Computed values

Task: estimate the DFT-r2SCAN result for the 121Sb Mössbauer resonance in tetragonal ScGeSbO$_{6}$ [P4$_{2}$nm].
Answer: isomer shift against InSb (Sb) 8.28 mm/s, quadrupole coupling (Sb) 1.99 mm/s, field gradient Vzz (Sb) -4.54 ×10²¹ V/m² and field gradient's asymmetry (Sb) 0.16

Q: What does DFT-r2SCAN give for manganese hexacyanoosmate(II) (Mn2Os(CN)6) [P-31m, No. 162]?
A: The volume is 14.2 Å³ per atom.